compound & case & method & remark & C_Q (e²qQ/h) of ¹⁷O [MHz] \\
\hline
underdense amorphous InGaZnO$_4$ of density 5.24 g/cm³ & O atom (bonded to 2 In and 2 Zn at 1.90 to 2.34 Å), quenched, defect-free, sample ID 8 & LAK on r2SCAN geometries & such values missed their lab check; a learned potential made the glass & -2.88 \\